First-principles data

| compound | space group | method | volume [Å³ per atom] |
|---|---|---|---|
| Ti3RuAg4 | P4/mmm | r²SCAN | 16 |